DFT results

orthorhombic WCoNi6 (space group Fmmm, orthorhombic) / DFT (PBEsol) / unit-cell parameter a 4.979 Å / unit cell dimension b 7.077 Å / unit-cell parameter c 9.910 Å / mass density 11.32 g cm⁻³ / average nearest-neighbour interatomic distance 2.457 Å
monoclinic Cd2SnSe3S (space group Cm, monoclinic) / hybrid DFT (HSE06) / unit-cell parameter a 8.681 Å / unit cell dimension b 8.579 Å / unit-cell parameter c 7.005 Å / mass density 4.911 g cm⁻³ / average nearest-neighbour interatomic distance 2.506 Å / lattice angle β of the conventional cell 127.4 °
Ba2Cu2BiAs (space group P-6m2), at 1 GPa / DFT (r2SCAN) / unit-cell parameter a 9.011 Å / unit-cell parameter c 9.363 Å / mass density 6.917 g cm⁻³ / average nearest-neighbour interatomic distance 2.824 Å / shortest Cu–neighbor distance in the first coordination shell 2.421 Å / longest Cu bond length in the first coordination shell 2.752 Å
cubic K3NaNb4O12 (space group Im-3m, cubic) / hybrid DFT (HSE06) / unit-cell parameter a 7.935 Å / mass density 4.678 g cm⁻³ / average nearest-neighbour interatomic distance 2.148 Å
NiTa2Se6 (space group C2/m), at 1 GPa / r2SCAN+rVV10 / unit-cell parameter a 12.40 Å / unit cell dimension b 3.379 Å / unit-cell parameter c 10.29 Å / mass density 7.763 g cm⁻³ / average nearest-neighbour interatomic distance 2.443 Å / shortest Ni–neighbor distance in the first coordination shell 2.307 Å
tetragonal TaCu2Al5 (space group I4/mmm, tetragonal), at 6 GPa / DFT (r2SCAN) / unit-cell parameter a 3.872 Å / unit-cell parameter c 14.70 Å / mass density 6.674 g cm⁻³ / average nearest-neighbour interatomic distance 2.574 Å / ⟨d⟩ from the Cu site to its 12 NNs 2.605 Å
Mn (space group P63/mmc) / DFT (PBEsol) / unit-cell parameter a 2.454 Å / unit-cell parameter c 7.912 Å / mass density 8.844 g cm⁻³ / average nearest-neighbour interatomic distance 2.433 Å [experimental value: Mn (I-43m): density 7.43 g/cm³]
orthorhombic Fe3Pt2PdNi6 (space group Pmm2, orthorhombic), at 10 GPa / DFT (PBEsol) / unit-cell parameter a 3.566 Å / unit cell dimension b 3.600 Å / unit-cell parameter c 10.68 Å / mass density 12.31 g cm⁻³ / average nearest-neighbour interatomic distance 2.482 Å / shortest Pt–neighbor distance in the first coordination shell 2.520 Å